Calculated properties

crystal & system & functional & remark & result \\
\hline
one Mn atom on free-standing monolayer 1H-NbS2 with two S vacancies, one in each face and as close as they can be & - & r2SCAN+rVV10 on rev-vdW-DF2 geometries & this method missed its lab check; noisy, as this method makes the sheet falsely magnetic & E_bind at the most favourable binding site, free-atom reference, positive when bound 3.69 eV; energy at the top of the pass-through barrier, relative to the atom far from the sheet -1.03 eV; relative energy of the deepest site (zero: adatom on pristine sheet) 0.03 eV; energy at the through-sheet saddle point with respect to an adatom on the defect-free sheet 2.68 eV \\
α-cristobalite SiO2(101) with 4.9 single silanols per nm² & Zr atom (in C16H42N4Zr; bonded to 4 N, and to O of the surface) of reacted Zr(NEt2)4 (turned into C16H42N4Zr (with H2 from the slab, on O)), coverage 0.61 per nm² & PBEsol ΔSCF on r2SCAN+rVV10 geometries & not checked against measurements; other products may be lower; less sure for a transition metal in a compound & core-level Zr 3d5/2 binding-energy shift (relative to Zr bonded to 4 N in gaseous Zr(NEt2)4) 1.75 eV \\
Mo(C2H5)F* dissociation to Mo(C2H5)* + F* at the (110) surface of molybdenum & - & rev-vdW-DF2 & this method missed its lab check & transition-state energy relative to the adsorbed reactant 0.68 eV \\
step SiCl* + H* → HCl* + Si* on the (111) facet of Rh & - & RPBE//rev-vdW-DF2 & not checked against measurements & energy of reaction with all species adsorbed separately 1.77 eV \\
aqueous conversion of [Al(C3H6NO3)(H2O)4]²⁺ (octahedral, singlet, ligand bound by 1 amine N and 1 carboxyl O, protonated at alcohol O) to [Al(C3H7NO3)(OH)(H2O)4]²⁺ (octahedral, singlet, ligand bound by 1 carboxyl O, protonated at alcohol O and amine N) & balanced by liquid water; ligand, in any protonation state: L-serinate & PBE0-D3(BJ)/SMD//B3LYP-D4 with no outer waters & not checked against measurements & ΔG°(25 °C) 9.4 kJ/mol \\
bilayer of PtSSe (S-Pt-Se from the bottom) on H-MoTe2 sliding from AbA BcA to AbA CaB stacking & sites lettered from the bottom, anions in capitals, strained to a common lattice & LDA & not checked against measurements & lattice parameter 3.526 angstrom; change in the electrostatic potential step (top vacuum minus bottom vacuum) 261.5 mV; 2D switchable OOP polarization (half the absolute change in dipole moment per area) 1.158 pC/m; sliding barrier (out of AbA BcA stacking) 55.63 meV per unit cell; sliding barrier per area (out of AbA BcA stacking) 5.166 meV/Å²; sliding energy barrier from AbA CaB stacking 19.76 meV per unit cell \\
bare RuAl(110) surface & surface Ru atom (bonded to 6 Al and 4 Ru, and to C and Ga of the adsorbate; 0.2 Å above the adsorbate-free surface's top heavy atom) beside reacted GaMe3 (split into CH3Ga (on Ru), CH3 (on Ru) and CH3 (on Al and Ru)), coverage 1.00 per nm² & PBEsol ΔSCF on r2SCAN+rVV10 geometries & its lab check passed, but had no case like this; its calibration, in a metal, may not carry over; other products may be lower & Ru 3d5/2 core-level binding energy relative to E_F (calibrated against one experimental peak) 278.98 eV \\
non-crystalline Ga2O3 & Ga atom (neighbours O at 1.82, 1.89, 1.95, 2.04 and 2.04 Å; nearest metal Ga at 3.11 Å; 2.0 Å from the defect) at an O vacancy (charge +2; the missing O was bonded to 3 Ga; nearest metals Ga at 1.7 Å, Ga at 2.0 Å, Ga at 2.0 Å, Ga at 3.0 Å and Ga at 3.5 Å) & LAK ΔSCF on r2SCAN geometries & not checked against measurements; a learned potential made the glass; includes a lasting rearrangement of the glass; without the cell's charged background, about 0.2 eV higher per unit of positive charge & Ga 2p BE shift vs. mean Ga BE of the defect-free film 0.22 eV \\